First-principles data

compound; space group; case; method; remark; near-Fermi-level density of states (DOS, window half-width ≈ 0.2 eV) [states/eV per atom]
NV2Zn; No. 194; (10-10) surface, t_film = 7.4 Å; BEEF-vdW; -; 0.859
SrNiAs2; Cmcm; -; rMS-RPBEl; doubtful; 0.327
Mg3RhSc4; No. 123; (110) surface, t_film = 6.9 Å; PBEsol; -; 1.233
CsCl-type CdLu; -; (110) surface, t_film = 15.3 Å; r²SCAN; -; 0.862